{"compound": "trigonal PbSiCSn", "space_group": "P3m1", "method": "rev-vdW-DF2", "DOS within ~0.2 eV of EF [states/eV per atom]": 0.311, "mean Fermi speed [10⁵ m/s]": 7.785}
{"compound": "tetragonal ordered Hf0.5Zr0.5Ge", "space_group": "P4/mmm", "method": "SevenNet-0 (machine-learned potential)", "incompressibility [GPa]": 106}
{"compound": "orthorhombic Ni8CoFe2Mn", "space_group": "Pmm2", "method": "RPBE", "DOS within ~0.4 eV of EF [states/eV per atom]": 0.790, "spin polarization near the Fermi level [%]": -41.59, "maximum local spin moment [μ_B]": 3.381}
{"compound": "trigonal Cd6SSe4Te", "space_group": "P3m1", "method": "Stillinger-Weber (force field)", "softest optical mode frequency at q = 0 (negative if unstable) [cm^-1]": 33.11}
{"compound": "orthorhombic Ti2LaKO6", "space_group": "Pmm2", "method": "DFT-PBE", "V/N [Å³ per atom]": 12.3}
{"compound": "NiV2S5", "system": "2D slab", "method": "DFT-PBE", "mean nearest-neighbour (NN) spacing [Å]": 2.266, "z_max − z_min of the atomic positions [Å]": 4.087, "lattice parameter a [Å]": 3.194, "b-axis length [Å]": 14.57, "average V-site bond length (8 nearest neighbors) [Å]": 2.451}
{"compound": "tetragonal CoMo3", "space_group": "P4/mmm", "system": "at the lattice parameters of Fe3Co", "method": "DFT-PBE", "mean nearest-neighbour (NN) spacing [Å]": 2.466, "average Mo-site bond length (8 nearest neighbors) [Å]": 2.466}
{"compound": "cubic BiAuHg2", "space_group": "F-43m", "method": "DFT-r2SCAN", "lattice parameter a [Å]": 7.277, "density [g/cc]": 13.91, "mean nearest-neighbour (NN) spacing [Å]": 3.151}
{"compound": "rhombohedral Ni3SO6", "space_group": "R3", "system": "+1.5% biaxial strain parallel to (0001), zero out-of-plane strain", "method": "LDA+U", "remark": "not the ground state", "maximum local spin moment [μ_B]": 1.708}
{"compound": "IrNi3Si4", "space_group": "Pm", "system": "-2% biaxial strain in the (100) plane", "method": "DFT-PBE", "calculated Eg [eV]": 0.00}
{"compound": "rhombohedral calcium cyanamide", "space_group": "R-3m", "system": "sheared by +3% between the [0001] and [1-100] axes", "method": "HSE06@PBE", "calculated lowest direct bandgap [eV]": 5.517}
{"compound": "hexagonal Ni3Sb", "space_group": "P63/mmc", "system": "under biaxial strain of +1% in the (0001) plane", "method": "DFT-PBEsol", "lattice parameter a [Å]": 5.274, "c-axis lattice parameter [Å]": 4.171, "density [g/cc]": 9.844, "mean nearest-neighbour (NN) spacing [Å]": 2.570, "minimum first-shell coordination distance d_min of Ni [Å]": 2.557, "longest Ni–neighbour distance in the first coordination sphere [Å]": 2.712}